Within r²SCAN+rVV10, Ba4AsBiO in I4mm, No. 107 is found to have a formation energy per atom of -1.77 eV per atom.